Compound & System & Functional & Remark & Result \\
\hline
amorphous In-Ga oxide (In:Ga = 2:1) & nearest metal to an H on metal at an O vacancy holding two H (charge +2) & r2SCAN ΔSCF & not checked against measurements; a learned potential made the glass; some sites include a lasting rearrangement of the glass & 1σ spread of the Ga 2p core-level binding-energy shift over 5 sites where that atom is Ga 0.24 eV \\
amorphous gallium-zinc oxide (1:2 Ga:Zn) & metal atom (of those within 4 Å) whose 1s level changes most at an O vacancy (charge +2) & HSE06 ΔSCF on r2SCAN geometries & not checked against measurements; a learned potential made the glass; some sites include a lasting rearrangement of the glass & 1σ spread of the Ga 2p core-level binding-energy shift over 6 sites where that atom is Ga 0.52 eV \\
amorphous gallium-zinc oxide (1:1 Ga:Zn) & metal atom (of those within 4 Å) whose 1s level changes most at an O vacancy (charge +2) & HSE06 ΔSCF on r2SCAN geometries & not checked against measurements; a learned potential made the glass; some sites include a lasting rearrangement of the glass & 1σ spread of the Ga 2p core-level binding-energy shift over 9 sites where that atom is Ga 0.29 eV \\
a-InGaZnO (In:Ga:Zn = 3:2:1) & metal atom (of those within 4 Å) whose 1s level changes most at interstitial H (charge +1) & r2SCAN ΔSCF & not checked against measurements; a learned potential made the glass; some sites include a lasting rearrangement of the glass & 1σ spread of the Ga 2p core-level binding-energy shift over 16 sites where that atom is Ga 0.24 eV; 1σ spread of the In 3d core-level binding-energy shift over 12 sites where that atom is In 0.26 eV; 1σ spread of the Zn 2p core-level binding-energy shift over 4 sites where that atom is Zn 0.21 eV \\
a-InGaZnO (In:Ga:Zn = 2:3:1) & metal atom (of those within 4 Å) whose 1s level changes most at an O vacancy (charge +2) & LAK ΔSCF on r2SCAN geometries & not checked against measurements; a learned potential made the glass; some sites include a lasting rearrangement of the glass & 1σ spread of the Ga 2p core-level binding-energy shift over 18 sites where that atom is Ga 0.37 eV; 1σ spread of the In 3d core-level binding-energy shift over 14 sites where that atom is In 0.37 eV; 1σ spread of the Zn 2p core-level binding-energy shift over 4 sites where that atom is Zn 0.42 eV \\
amorphous indium-gallium oxide (1:2 In:Ga) & nearest metal to an H on metal at interstitial H (charge -1) & LAK ΔSCF on r2SCAN geometries & not checked against measurements; a learned potential made the glass; some sites include a lasting rearrangement of the glass; most sites probably have a lower form & 1σ spread of the Ga 2p core-level binding-energy shift over 22 sites where that atom is Ga 0.23 eV; 1σ spread of the In 3d core-level binding-energy shift over 10 sites where that atom is In 0.33 eV \\